Calculated properties

A thin film exposing the (0001) face of cadmium metastannate (film thickness ~15 Å, plane indexed on the ordered lattice) was studied in PBE+D3, where its calculated minimum direct energy gap equals 1.642 eV.

Within mBJ, ScGaS₃ [R3c, No. 161] is found to have a calculated band gap Eg of 2.21 eV.

Within PW91, a (0001) film of CO2 (about 8 Å thick, with Se for the outermost O) is found to have a conduction band minimum below the vacuum level of 3.61 eV.

Within GGA-PBEsol, the (0 0 1) zirconium monogermanide surface [Fm3̄m, No. 225] (10.8 Å thick film) is found to have a mean density of states in a window of roughly ±0.2 eV centred on EF of 0.229 states/eV per atom.

Within DFT-LDA, the (100) surface of CaPd2As2 [I4/mmm] (8.6 Å film) (remark: doubtful: it includes the strain energy of another functional's geometry) is found to have a surface energy γ of 1.00 J/m².

Within PBE+D3(BJ), Zr2Sn3Se10 [C2/m] is found to have an E_f of -0.70 eV/atom.

PbSi₃C₃Sn [P3m1, No. 156] was studied in r2SCAN meta-GGA (remark: doubtful: the k-mesh, or the interpolation on it, may be too coarse), where its mean density of states in a window of roughly ±0.2 eV centred on EF equals 0.180 states/eV per atom.

Within GGA-PBEsol, the (112̄0) Al₅P₃As₂ surface [R3m, No. 160] (5.9 Å thick film) is found to have a surface energy γ of 0.96 J/m².